| compound | space group | system | theory | remark | result |
|---|---|---|---|---|---|
| cubic Rh | Fm-3m, #225 | - | DFT (PBEsol) | - | density of states within about 0.2 eV of the Fermi level 1.290 states/eV per atom; mean Fermi velocity 6.150 10⁵ m/s |
| Ti2WNi | P4/mmm | - | DFT (PBEsol) | - | density of states within about 0.2 eV of the Fermi level 0.927 states/eV per atom; mean Fermi velocity 3.158 10⁵ m/s; shear modulus (Hill average) 62.45 GPa; Young's modulus (Hill average) 168.3 GPa; elastic constant C11 261.2 GPa; elastic constant C12 175.3 GPa |
| IrO2 | P42/mnm | (101) surface, 7.7 Å film | DFT-LDA | - | density of states within about 0.2 eV of the Fermi level 0.607 states/eV per atom |
| CrIr5 | P4/mmm | (110) surface, 3.8 Å film | r2SCAN+rVV10 | doubtful: the cells may be in different spin or electronic states, so their differences needn't come from the stated change | density of states within about 0.2 eV of the Fermi level 1.717 states/eV per atom |
| tetragonal Zr2PdAl2(100) surface | P4/mbm, #127 | 19.4 Å slab | DFT (PBEsol) | - | density of states within about 0.2 eV of the Fermi level 0.607 states/eV per atom |
| TiV2Ir | F-43m | (110) surface, 4.3 Å film | DFT (PBEsol) | - | density of states within about 0.2 eV of the Fermi level 1.129 states/eV per atom |
| rhombohedral BaRh2In(10-10) surface | R-3m, #166 | 6.7 Å slab | r2SCAN+SOC | - | density of states within about 0.2 eV of the Fermi level 0.790 states/eV per atom |
| orthorhombic Sc2Ni2Zn(010) surface | Immm, #71 | 5.1 Å slab | r2SCAN+rVV10 | - | density of states within about 0.2 eV of the Fermi level 0.963 states/eV per atom |
| tetragonal IrNiCu4(110) surface | P4/mmm, #123 | 9.2 Å slab | r2SCAN meta-GGA | - | density of states within about 0.2 eV of the Fermi level 1.002 states/eV per atom |
| tetragonal VNi2Ga(110) surface | P4/mmm, #123 | 3.7 Å slab | DFT (PBEsol) | - | density of states within about 0.2 eV of the Fermi level 1.172 states/eV per atom |
| W2MoCrN4 | P-6m2 | (11-20) surface, 5.6 Å film | HSEsol | - | density of states within about 0.2 eV of the Fermi level 0.250 states/eV per atom |
| hexagonal SnTe(11-20) surface | P63/mmc, #194 | 10.8 Å slab | r2SCAN meta-GGA | - | density of states within about 0.2 eV of the Fermi level 0.150 states/eV per atom |
| tetragonal VMnGa(100) surface | I4mm, #107 | 11.8 Å slab | r2SCAN meta-GGA | doubtful | density of states within about 0.2 eV of the Fermi level 0.283 states/eV per atom; spin polarisation near the Fermi level -4.88 %; largest spin moment on one atom 3.961 μB |
| tetragonal HfFeGe(001) surface | I4/mmm, #139 | 19.7 Å slab | optB86b-vdW | - | density of states within about 0.2 eV of the Fermi level 0.716 states/eV per atom; spin polarisation near the Fermi level 3.33 %; largest spin moment on one atom 1.928 μB |
| monoclinic TiTa2Nb2(110) surface | C2/m, #12 | 8.7 Å slab | r2SCAN+SOC | - | density of states within about 0.2 eV of the Fermi level 1.363 states/eV per atom |
| monoclinic CaIrB(100) surface | C2/m, #12 | 10.4 Å slab | DFT-LDA | - | density of states within about 0.2 eV of the Fermi level 0.339 states/eV per atom |
| ZrSi2-type HfGe2(100) surface | - | 5.7 Å slab | r2SCAN meta-GGA | - | density of states within about 0.2 eV of the Fermi level 0.728 states/eV per atom |
| orthorhombic Mg5Rh6Cu(001) surface | Immm, #71 | 13.0 Å slab | WC | - | density of states within about 0.2 eV of the Fermi level 1.129 states/eV per atom |
| Sr2Pd2Ga | Immm | (100) surface, 8.6 Å film | r2SCAN+rVV10 | - | density of states within about 0.2 eV of the Fermi level 0.618 states/eV per atom |
| monoclinic Pd5Ag2(001) surface | C2/c, #15 | 10.7 Å slab | rev-vdW-DF2 | - | density of states within about 0.2 eV of the Fermi level 1.585 states/eV per atom |
| tetragonal Au4InSnSb2(100) surface | I4/mmm, #139 | 8.5 Å slab | MS-B86bl | doubtful | density of states within about 0.2 eV of the Fermi level 0.410 states/eV per atom |
| cubic MgPdAuZn(110) surface | F-43m, #216 | 6.6 Å slab | DFT-LDA | - | density of states within about 0.2 eV of the Fermi level 0.384 states/eV per atom |
| orthorhombic Sr2Cu3O5(100) surface | Cmmm, #65 | 7.8 Å slab | HISS | - | density of states within about 0.2 eV of the Fermi level 0.332 states/eV per atom |
| La2Pt6Zn | - | (0001) film, about 12 Å thick (on the ordered crystal's own axes), with Ni for the outermost Pt | r2SCAN meta-GGA | - | density of states within about 0.2 eV of the Fermi level 0.307 states/eV per atom |